Formula, Symmetry, Case, Functional, Remark, Result
bare Ge(100) in the p(2×2) buckled-dimer reconstruction, -, "surface Ge atom (bonded to 2 Ge, and to O of the adsorbate; 0.8 Å below the adsorbate-free surface's top heavy atom) beside reacted N2O (split into N2 (with no bond to the surface) and O (on Ge)), at a coverage of 0.78/nm²", r²SCAN on r²SCAN+rVV10 geometries, "other products may be lower; less sure, as electrons probably drifted into a level that the hole pulls down", "Q_Bader of Ge (final state, incl. core-hole charge) 0.56 e"
NiLuSi₂, Cmcm, "after r2SCAN structural relaxation, unit cell with a < c < b", r²SCAN + SOC + Boltzmann transport with a constant mean free path, the same calculation in r2SCAN missed its lab check, apparent carrier concentration from the magnitude of the mean Hall coefficient at 295 K 3.50 ×10²² cm⁻³; Hall mobility per nanometre of carrier mean free path (T = 295 K) 1.25 cm²/(V s)
H₂F₃⁻-induced Si–O bond scission in Si(CH₃)₃–OSiH₃ (low-k OSG cluster model) in aqueous solution, -, "3 additional explicit water molecules, 1 M etchant, associative pathway, not the lowest path found", r²SCAN-D4/SMD//B3LYP-D4, this method missed its lab check, maximum Gibbs energy rise from the reactants or any minimum to a later transition state at 25 °C 81.1 kJ mol⁻¹
HF-induced Si–Si bond scission in the silicon model cluster Si(SiH₃)₂(OH)–SiH₃ in the aqueous phase, -, "1 further explicit water, etchant at 1 mol/L, associative path", DLPNO-CCSD(T)/CBS//B3LYP-D4 plus ωB97M-V/SMD solvation, "this method missed its lab check; no saddle was found, so a constrained structure stands in for it", G(TS2) − G(separated reactants) for Si–Si cleavage with H transfer at 25 °C 151.1 kJ mol⁻¹
the reaction (CH3)2NNH2* → CH3N(CH2)NH2* + H* on Ir(111), -, -, r²SCAN+rVV10//rev-vdW-DF2, the same calculation in rev-vdW-DF2 missed its lab check, Ea from the adsorbed reactant 0.77 eV; transition-state energy referenced to the vapour-phase reactant -1.43 eV
amorphous Ta₂O₅ surface with an OH density of 4.7 nm⁻², -, "HfCl4 adsorbed on a full inhibitor layer of acetic acid (bound by AcOH + OH* → C2H3O2* + H2O; 3.9 per nm²), 1.27 nm² of surface per supercell", optB88-vdW//r²SCAN+rVV10, not checked against measurements; one patch of a glass that a learned potential made; the slab has a lower form, molecular adsorption energy (negative if bound) -1.81 eV
scission of surface-bound Co(CO)₃(NO) into surface-bound Co(CO)₃ and NO on the Al/Co termination of CoAl(110), -, -, RPBE//rev-vdW-DF2, the program warned about an electronic state; no saddle was found on the path, "maximum energy along the proposed reaction path, relative to the adsorbed reactant 0.07 eV; E_max of the proposed path vs. gas-phase reactant -1.03 eV"
InCl₂(H₂O)-PH₂ (solvent: water), -, prior to attack on the bond marked by the dash, B3LYP-D4/C-PCM, -, indium–phosphorus separation along the bond to the leaving group 2.500 Å
bare Mo(110), -, "C atom (bonded to H, 2 C and Ru, and to Mo of the surface; one of 2 alike) of intact adsorbed RuCp2, coverage 0.89 per nm²", r²SCAN ΔSCF on r²SCAN+rVV10 geometries, "its lab check passed, but had no case like this; partly dissociated, with a bond stretched by over 18%", Fermi-referenced C 1s XPS binding energy calibrated to a single measured peak 284.31 eV
beta-gallia, C2/m, "As-on-Ga substitution (As(Ga)), charge +2, on the Ga site with 4 O at 1.84 to 1.87 Å, atom: O with 1 As at 1.71 Å and 1 Ga at 2.12 Å, 1.7 Å from the defect", r²SCAN ΔSCF, such values missed their lab check, O 1s binding energy shift with respect to the corresponding site in the pristine bulk 1.83 eV; O 1s core-level binding energy shift relative to the average over O sites in the perfect crystal 1.93 eV; initial-state contribution to the O 1s core-level shift relative to the same site in the perfect crystal 1.77 eV; final-state contribution to the O 1s core-level shift relative to the same site in the perfect crystal 0.06 eV
clean Ru(0001), -, "W atom (in F3W; bonded to 3 F, and to 2 Ru of the surface) of the adsorbed product of the step WF4* → WF3* + F* (earlier: WF6 dissociates at its bond to F, then the fragment gives F to the face), at a coverage of 0.99/nm²", r²SCAN ΔSCF on r²SCAN+rVV10 geometries, "its lab check passed, but had no case like this; its calibration, in a metal, may not carry over; the product may have lower forms; less sure for a transition metal in a compound", Fermi-referenced W 4f7/2 XPS binding energy calibrated to a single measured peak 32.55 eV
m-Hf₀.₂₅Zr₀.₇₅O₂ (space group P21/c) with uncompensated oxygen vacancies at 4.69% of oxygen sites, -, "relaxed lattice parameters and positions (zero stress), one Zr₂₄Hf₈O₆₁ SQS, no configurational averaging", r²SCAN+rVV10, -, density ρ 6.883 g/cm³; effective polar-mode frequency 356 1/cm